{"formula": "tetragonal RuCrBaH6", "sg": "P4_3", "xc": "DFT (r2SCAN)", "E_f [eV/atom]": -0.32}
{"formula": "monoclinic ZnSr2SiS5", "sg": "P2_1/c", "xc": "DFT (r2SCAN)", "E_f [eV/atom]": -1.59}
{"formula": "orthorhombic VRhO4", "sg": "Cmcm", "xc": "DFT (r2SCAN)", "E_f [eV/atom]": -1.86}
{"formula": "MgHg3O4", "sg": "R-3m", "xc": "r2SCAN+rVV10", "E_f [eV/atom]": -0.93}
{"formula": "rhombohedral ZrO5C2", "sg": "R-3m", "xc": "r2SCAN+rVV10", "E_f [eV/atom]": -2.04}
{"formula": "orthorhombic ZrO2", "sg": "Pca2_1", "expt.": "ZrO2 (monoclinic, P21/c): formation enthalpy = -258.5 kcal/mol, or -3.737 eV/atom (298 K)", "xc": "DFT (PBEsol)", "E_f [eV/atom]": -3.50}
{"formula": "tetragonal ReOsTi3O10", "sg": "P-42_1m", "xc": "r2SCAN+U", "E_f [eV/atom]": -2.51}
{"formula": "monoclinic Ta3Te5", "sg": "C2/m", "xc": "r2SCAN+rVV10", "E_f [eV/atom]": -0.41}
{"formula": "tetragonal WCrO4", "sg": "P-42_1m", "xc": "r2SCAN+U", "E_f [eV/atom]": -2.26}
{"formula": "monoclinic Pt5Ge", "sg": "C2/m", "xc": "DFT (r2SCAN)", "E_f [eV/atom]": -0.20}
{"formula": "triclinic InPtFeO5", "sg": "P1", "xc": "r2SCAN+U", "E_f [eV/atom]": -1.41}
{"formula": "monoclinic Ni2CuO4", "sg": "C2/c", "xc": "r2SCAN+U", "E_f [eV/atom]": -0.89}